AlInO3 (P6_3/mmc); GW (G0W0@PBE); theoretical smallest direct gap 4.117 eV
Ge8S3Se2Te3 (C2/m); HSE06@PBE; theoretical smallest direct gap 0.481 eV